| Crystal | Symmetry | System | Functional | Remark | Result | expt. |
|---|---|---|---|---|---|---|
| Al6PAs2Sb3 | No. 156 | (0001) in-plane biaxial strain of +1.5% | GGA-PBEsol | - | cell volume per atom 26.1 Å³/atom | - |
| cubic cobalt(II) oxide | No. 225 | - | vdW-DF-cx | not the ground state | maximum spin magnetic moment on a single atom 2.287 μ_B | ordered moment = 3.8 μB (NaCl type, for Co, extrapolated to 0 K) |
| NiClI | - | sheet | PET-OMat-S (machine-learned potential) | without LO-TO splitting | highest-frequency Γ mode without LO–TO splitting 225 cm-1 | - |
| RbSnF3 | No. 221 | - | GGA-PBE | - | m_e* 0.40 mₑ | - |